Ta₂NbWC₄(110) slab (P4mm, no. 99), 8.8 Å film by DFT-r2SCAN => work function 3.70 eV
Sc₄PdNi₂Zn (R3̄m, no. 166) by PET-OMat-S (machine-learned potential) => elastic constant C44 28.59 GPa, Poisson's ratio (Hill average) 0.348, longitudinal speed of sound in a polycrystal 5.000 km/s, transverse speed of sound in a polycrystal 2.411 km/s, elastic Debye temperature 312.9 K
Cs2BiF6 (P-3m1), (10-10) surface, 22.4 Å film by DFT-r2SCAN => calculated band gap 0.00 eV
TiTa₂Se₄(010) slab (C2/m, no. 12), 8.5 Å film by DFT-r2SCAN => net moment 0.23 μB per atom
Co2Pt2Ni3 (I4/mmm), (001) surface, 12.2 Å film by PET-OMat-S (machine-learned potential) => surface energy 1.69 J/m²
pyrite-type ZnO₂, As substituting for Zn, 1 in 16 by DFT-HSE06 (remark: doubtful) => net spin moment of the cell 0.250 μB, largest spin moment on one atom 0.021 μB
Zr₂Rh₂Ag(100) slab (P4/mbm, no. 127), 3.7 Å film by DFT-HSE06 => work function 3.89 eV
TaRu₂Rh (P4/mmm, no. 123), neutral Ta-on-Rh antisite defect, 32-atom cell, from the pure elements by DFT-PBEsol => defect formation energy 1.04 eV